Computed values

Compound & Symmetry & Case & Method & Remark & Result \\
\hline
Ba$_2$TiSnO$_6$ & Fm$\bar{3}$m, No. 225 & conduction-band electrons & HSE06 + SOC & - & Seebeck coefficient α for a doping density of 1e+21/cm³ at room temperature -96 uV/K \\
Sr$_4$Ga$_3$Sn & Pmm2, No. 25 & - & r2SCAN & - & Ranganathan–Ostoja-Starzewski anisotropy index 0.31 \\
SrFeN$_2$ & P2$_1$/c, No. 14 & - & r2SCAN & - & calculated band-gap energy 0.00 eV \\
Na$_2$HfSi$_2$O$_7$ & P$\bar{1}$, No. 2 & Na vacancy, Wyckoff 2i, at 0.24 0.39 0.11 in direct coordinates & DD-RSH-CAM & further charges may be stable & ε(+/0) − E$_v$ 2.04 eV; E$_c$ − ε(+/0) 6.75 eV \\
LaBiS$_3$ & P2$_1$/m, No. 11 & - & HSE06 + SOC & - & 600 K intrinsic carrier concentration 2.2e+14 cm⁻³ \\
Mn2CoB2 & P4/mbm & - & r²SCAN + SOC & - & orbital contribution to the Mn magnetic moment with spins oriented along the c axis 0.013 Bohr magnetons; orbital moment μ$_L$ of Mn for spins parallel to the a axis 0.011 Bohr magnetons \\
BaSrAs & F$\bar{4}$3m, No. 216 & - & r²SCAN+rVV10 & - & ω$_p$ 0.84 eV; RMS Fermi velocity 1.96 ×10⁵ m/s; product of resistivity and mean free path 166 ×10⁻¹⁶ Ω m² \\
Ce2OsN3 & Immm & 189Os Mössbauer spectrum & r2SCAN & - & quadrupole coupling eQV_zz at the Os site -26.51 mm/s; electric field gradient (EFG) V$_{zz}$ at osmium nuclei -37.2 ×10²¹ V/m²; Os quadrupolar asymmetry parameter η$_Q$ 0.77 \\